DFT results

r2SCAN+DMFT at 600 K gives cubic ruthenium oxide RuO2 [#205] (double counting: following, bands: r2scan, kelvin: 600) a relative change in ρ at one-tenth of the assumed scattering rate of 70 %.
r2SCAN+DMFT at 600 K with a fixed double counting predicts that Zr7MnCo12CuSn7 [F-43m] (double counting: fixed, bands: r2scan, kelvin: 600) has a relative change in ρ at one-tenth of the assumed scattering rate of 5 %, a S²σ (paramagnetic, DMFT, T = 600 K) of 9.8 μW/(cm K²) and an electronic thermal conductivity κe in the paramagnetic state at 600 K from DMFT of 2.1 W m⁻¹ K⁻¹.
r2SCAN+DMFT at 600 K predicts that eta-Mn3N2 [I4/mmm] has a relative change in ρ at one-tenth of the assumed scattering rate of 2 %, an electronic thermal conductivity κe in the paramagnetic state at 600 K from DMFT of 6.2 W m⁻¹ K⁻¹ and a S²σ (paramagnetic, DMFT, T = 600 K) of 0.8 μW/(cm K²).
r2SCAN+DMFT at 600 K with a fixed double counting gives CuNi2O4 [Fd-3m] (double counting: fixed, bands: r2scan, kelvin: 600) a relative change in ρ at one-tenth of the assumed scattering rate of 42 % and an electronic thermal conductivity κe in the paramagnetic state at 600 K from DMFT of 6.4 W m⁻¹ K⁻¹.
r2SCAN+DMFT at 600 K with a fixed double counting gives tetragonal V2Mn5Co2Al3 intermetallic [#119] (double counting: fixed, bands: r2scan, kelvin: 600) a relative change in ρ at one-tenth of the assumed scattering rate of 25 %, a S²σ (paramagnetic, DMFT, T = 600 K) of 2.9 μW/(cm K²) and an electronic thermal conductivity κe in the paramagnetic state at 600 K from DMFT of 5.2 W m⁻¹ K⁻¹.
r2SCAN+DMFT at 600 K with U = 4 eV predicts that monoclinic magnesium iridium technetium oxide Mg2IrTcO6 [#7] (u: 4.0, double counting: following, bands: r2scan, kelvin: 600) has a relative change in ρ at one-tenth of the assumed scattering rate of 54 %.
r2SCAN+DMFT at 600 K with a fixed double counting gives cubic Ta4Co25 intermetallic [#217] a relative change in ρ at one-tenth of the assumed scattering rate of 11 % and an electronic thermal conductivity κe in the paramagnetic state at 600 K from DMFT of 14.3 W m⁻¹ K⁻¹.
r2SCAN+DMFT at 600 K predicts that cubic sodium ruthenium oxide NaRuO2 [#227] (double counting: following, bands: r2scan, kelvin: 600) has a relative change in ρ at one-tenth of the assumed scattering rate of 4 % and an electronic thermal conductivity κe in the paramagnetic state at 600 K from DMFT of 0.7 W m⁻¹ K⁻¹.
r2SCAN+DMFT at 600 K with a fixed double counting gives cubic titanium tantalum iron silicide Ti4Ta4Fe15Si9 [#216] (double counting: fixed, bands: r2scan, kelvin: 600) a relative change in ρ at one-tenth of the assumed scattering rate of 14 % and an electronic thermal conductivity κe in the paramagnetic state at 600 K from DMFT of 3.4 W m⁻¹ K⁻¹.
r2SCAN+DMFT at 600 K with a fixed double counting predicts that tetragonal MnAg2 intermetallic [#129] has a relative change in ρ at one-tenth of the assumed scattering rate of 33 %, a S²σ (paramagnetic, DMFT, T = 600 K) of 1.6 μW/(cm K²) and an electronic thermal conductivity κe in the paramagnetic state at 600 K from DMFT of 21.2 W m⁻¹ K⁻¹.
r2SCAN+DMFT at 600 K with a fixed double counting predicts that CaDy3CrMn3B16 [Pm] (double counting: fixed, bands: r2scan, kelvin: 600) has a relative change in ρ at one-tenth of the assumed scattering rate of 38 % and an electronic thermal conductivity κe in the paramagnetic state at 600 K from DMFT of 3.9 W m⁻¹ K⁻¹.
r2SCAN+DMFT at 600 K with a fixed double counting gives CrMnSi4 [P4/mmm] a relative change in ρ at one-tenth of the assumed scattering rate of 72 %.
r2SCAN+DMFT at 600 K with a fixed double counting predicts that DyMnNi4 [F-43m] (double counting: fixed, bands: r2scan, kelvin: 600) has a relative change in ρ at one-tenth of the assumed scattering rate of 56 %.
r2SCAN+DMFT at 600 K with a fixed double counting gives monoclinic cesium iron telluride CsFe4Te4 [#12] a relative change in ρ at one-tenth of the assumed scattering rate of 1 %, a S²σ (paramagnetic, DMFT, T = 600 K) of 0.3 μW/(cm K²) and an electronic thermal conductivity κe in the paramagnetic state at 600 K from DMFT of 2.0 W m⁻¹ K⁻¹.
r2SCAN+DMFT at 600 K with a fixed double counting predicts that cubic lithium iron telluride LiFe3Te4 [#215] (double counting: fixed, bands: r2scan, kelvin: 600) has a relative change in ρ at one-tenth of the assumed scattering rate of 4 %, a S²σ (paramagnetic, DMFT, T = 600 K) of 0.1 μW/(cm K²) and an electronic thermal conductivity κe in the paramagnetic state at 600 K from DMFT of 2.8 W m⁻¹ K⁻¹.
r2SCAN+DMFT at 600 K with a fixed double counting predicts that tetragonal CoNi8 intermetallic [#139] (double counting: fixed, bands: r2scan, kelvin: 600) has a relative change in ρ at one-tenth of the assumed scattering rate of 37 % and an electronic thermal conductivity κe in the paramagnetic state at 600 K from DMFT of 52.6 W m⁻¹ K⁻¹.
r2SCAN+DMFT at 600 K with a fixed double counting gives full-Heusler Co2TiSn (double counting: fixed, bands: r2scan, kelvin: 600) a relative change in ρ at one-tenth of the assumed scattering rate of 33 %.
r2SCAN+DMFT at 600 K with a fixed double counting predicts that monoclinic Dy4CrMn3BeB15 [#6] (double counting: fixed, bands: r2scan, kelvin: 600) has a relative change in ρ at one-tenth of the assumed scattering rate of 35 % and an electronic thermal conductivity κe in the paramagnetic state at 600 K from DMFT of 4.1 W m⁻¹ K⁻¹.
r2SCAN+DMFT at 600 K with a fixed double counting predicts that Fe3CoAs4 [Pm] (double counting: fixed, bands: r2scan, kelvin: 600) has a relative change in ρ at one-tenth of the assumed scattering rate of 66 %.
r2SCAN+DMFT at 600 K predicts that Ruddlesden–Popper Sr3Ru2O7 [#68] has a relative change in ρ at one-tenth of the assumed scattering rate of 22 % and an electronic thermal conductivity κe in the paramagnetic state at 600 K from DMFT of 3.2 W m⁻¹ K⁻¹.
PBEsol+DMFT at 600 K with U = 5 eV and a fixed double counting gives orthorhombic CoPt3 intermetallic [#65] (u: 5.0, double counting: fixed, bands: pbesol, kelvin: 600) a relative change in ρ at one-tenth of the assumed scattering rate of 39 %, a S²σ (paramagnetic, DMFT, T = 600 K) of 2.2 μW/(cm K²) and an electronic thermal conductivity κe in the paramagnetic state at 600 K from DMFT of 52.0 W m⁻¹ K⁻¹.
r2SCAN+DMFT at 600 K with a fixed double counting predicts that TiV3Mn6Fe8Si6 [Pmmm] (double counting: fixed, bands: r2scan, kelvin: 600) has a relative change in ρ at one-tenth of the assumed scattering rate of 12 %, a S²σ (paramagnetic, DMFT, T = 600 K) of 8.8 μW/(cm K²) and an electronic thermal conductivity κe in the paramagnetic state at 600 K from DMFT of 1.8 W m⁻¹ K⁻¹.
r2SCAN+DMFT at 600 K with a fixed double counting predicts that tetragonal FeZn intermetallic [#123] (double counting: fixed, bands: r2scan, kelvin: 600) has a relative change in ρ at one-tenth of the assumed scattering rate of 14 %, a S²σ (paramagnetic, DMFT, T = 600 K) of 0.1 μW/(cm K²) and an electronic thermal conductivity κe in the paramagnetic state at 600 K from DMFT of 12.7 W m⁻¹ K⁻¹.
r2SCAN+DMFT at 600 K with a fixed double counting predicts that cubic Co2FeGa intermetallic [#225] has a relative change in ρ at one-tenth of the assumed scattering rate of 8 %, a S²σ (paramagnetic, DMFT, T = 600 K) of 1.6 μW/(cm K²) and an electronic thermal conductivity κe in the paramagnetic state at 600 K from DMFT of 9.0 W m⁻¹ K⁻¹.